Calculated properties

[r²SCAN] La2Ni4InGa3 in P-4m2: density of states within about 0.4 eV of the Fermi level = 0.726 states/eV per atom
[PET-OMat-S (machine-learned potential)] Ge₃Mg₈Si in Pm3̄m: bulk modulus = 56 GPa
[GGA-PBEsol] Fr2Se3 in Cmc21, (110) surface, 13.0 Å film: ionization energy = 3.7 eV
[v2-sregTM] AsPdRh, (100)-oriented film, about 8 Å thick (on the ordered crystal's own axes): density of states within about 0.2 eV of the Fermi level = 0.535 states/eV per atom
[optB88-vdW] CaGePt in P31m, neutral Pt vacancy (next to 3 Ca and 6 Ge), 27-atom cell: density of states within about 0.4 eV of the Fermi level = 0.553 states/eV per atom
[PET-OMAD-S (machine-learned potential)] AgCuHfIn in F4̄3m: shear modulus (Hill average) = 32.52 GPa, Young's modulus (Hill average) = 89.50 GPa, elastic constant C11 = 138.2 GPa, elastic constant C12 = 111.5 GPa, elastic constant C44 = 58.11 GPa, Poisson's ratio (Hill average) = 0.376
[HSE] Ba₃Hf₂O₇ in I4/mmm, Ca-for-Ba substitution (9-fold site), 1 in 6 (remark: doubtful: it includes the strain energy of another functional's geometry): substitution energy = 0.3 eV
[GGA-PBEsol] Cl₅Cs₄Tl in I4 (remark: doubtful): hole mass (harmonic mean over directions) = 2.020 m_e
[r²SCAN] AuNi₄S₈ in F4̄3m, neutral Ni-on-S antisite defect (4-fold site), 26-atom cell, from the pure elements: formation energy = 1.6 eV
[MACE-MPA-0 (machine-learned potential)] PtSi2 in Fm-3m: shear modulus (Hill average) = 27.19 GPa, Young's modulus (Hill average) = 76.75 GPa, elastic constant C11 = 195.1 GPa, elastic constant C12 = 118.9 GPa, elastic constant C44 = 21.64 GPa, Poisson's ratio (Hill average) = 0.411
[LDA+SOC] CuPt₂ in I4/mmm: volume = 14 Å³ per atom
[GGA-PBEsol] GeLa₂Ni₂Si in P6̄m2, neutral Ni vacancy (next to 3 Ge), 24-atom cell, from the pure elements: formation energy = 1.0 eV
[LAK] AlGa₆N₈Y in P4̄2m, neutral Al-on-Ga antisite defect (site 2 of 3), 32-atom cell, from the pure elements (remark: doubtful: it includes the strain energy of another functional's geometry): formation energy = -1.7 eV
[GGA-PBEsol] Ag₂CaSr, (110)-oriented film, about 11 Å thick, with Ba for the outermost Ca: mean distance to the nearest neighbour = 3.100 Å, height between the outermost atoms = 9.222 Å, distance from a replaced site to the nearest atom of the rest of the film = 3.316 Å
[PET-OMat-S (machine-learned potential)] AgPbPr(101̄0) surface in P6₃mc, 8.4 Å film (remark: not the ground state): surface energy = 1.0 J/m²
[r²SCAN] Ge₂IrLa₃Sn₃(101̄0) surface in P6̄2m, 19.8 Å film: computed band gap = 0.0 eV